DFT results

compound & symmetry & system & theory & result \\
\hline
ordered In0.875Al0.125Sb & Pmm2 & -4.5% uniaxial strain parallel to [001] & PET-OMAD-S (machine-learned potential) & elastic strain energy 11.42 meV/atom; axial stress under uniaxial loading (tensile positive) -2.471 GPa \\
BaCaAg2As2 & P-3m1 & -1.5% uniaxial strain along [11-20] & GGA-PBEsol & elastic strain energy 1.789 meV/atom; axial stress under uniaxial loading (tensile positive) -1.567 GPa \\
PdSe2 & Pa-3 & +3.6% shear strain between [110] and [001] & mBEEF & elastic strain energy 2.329 meV/atom; τ 1.013 GPa \\
VNi5Cu2 & I4/mmm & +2.4% biaxial strain in the (001) plane, other dimensions held & MACE-MPA-0 (machine-learned potential) & elastic strain energy 15.76 meV/atom; avg. in-plane stress (+ = tension) 8.779 GPa \\
Cd3SSe2 & P3m1 & +3.6% uniaxial strain parallel to [0001] & SevenNet-l3i5+D3(BJ) (machine-learned potential) & elastic strain energy 6.196 meV/atom; axial stress under uniaxial loading (tensile positive) 2.079 GPa \\
LiSc2OsO6 & P21/c & +0.5% biaxial strain in the (001) plane & MACE-MPA-0 (machine-learned potential) & elastic strain energy 0.364 meV/atom; avg. in-plane stress (+ = tension) 0.969 GPa \\
ZnHg4Se2Te3 & I-4m2 & +1% biaxial strain in the (001) plane & MACE-MPA-0 (machine-learned potential) & elastic strain energy 0.802 meV/atom; avg. in-plane stress (+ = tension) 0.386 GPa \\
Ru2CoNiSi4 & Cmmm & (010) plane strained biaxially by +0.5% & SevenNet-0 (machine-learned potential) & elastic strain energy 0.466 meV/atom; avg. in-plane stress (+ = tension) 1.264 GPa \\
K2BaPtO4 & I-4m2 & -1% biaxial strain in the (001) plane & SevenNet-0 (machine-learned potential) & elastic strain energy 1.819 meV/atom; avg. in-plane stress (+ = tension) -1.578 GPa \\
Ba3SrNb2O9 & P63/mmc & +2% biaxial strain in the (0001) plane & SevenNet-l3i5 (machine-learned potential) & elastic strain energy 6.576 meV/atom; avg. in-plane stress (+ = tension) 2.984 GPa \\
Mg3Nb6O11 & P-3m1 & (0001) plane strained biaxially by -2.25%, remaining dimensions unchanged & MACE-MPA-0 (machine-learned potential) & elastic strain energy 14.29 meV/atom; avg. in-plane stress (+ = tension) -8.909 GPa \\
SrNiO3 & P6_3mc & (11-20) plane strained biaxially by -1.5% & GGA-PBEsol & elastic strain energy 3.666 meV/atom; avg. in-plane stress (+ = tension) -3.046 GPa \\
Zr2TiPd2Ni2As4 & Pm & (001) plane strained biaxially by -3% & r²SCAN & elastic strain energy 24.22 meV/atom; avg. in-plane stress (+ = tension) -8.006 GPa \\
WAlO4 & C2/m & +3% biaxial strain in the (100) plane & GGA-PBEsol & elastic strain energy 21.33 meV/atom; avg. in-plane stress (+ = tension) 11.55 GPa \\
LiLa2RuO6 & P21/c & -1% uniaxial strain along [100] & PET-OMat-S+D3(BJ) (machine-learned potential) & elastic strain energy 0.485 meV/atom; axial stress under uniaxial loading (tensile positive) -1.253 GPa \\
Ti3Re8Al & P3m1 & (0001) plane strained biaxially by +3%, remaining dimensions unchanged & r²SCAN & elastic strain energy 50.29 meV/atom; avg. in-plane stress (+ = tension) 15.80 GPa \\